First-principles data

Q: What does LAK on r2SCAN geometries give for an O atom (bonded to 1 Ga and 3 Zn at 1.88 to 2.10 Å) in amorphous oxide of Ga and Zn in the atomic ratio 1:2 (pristine structure from quench run 7) (remark: such values missed their lab check; a learned potential made the glass)?
A: The ¹⁷O quadrupolar coupling constant C_Q is -2.25 MHz.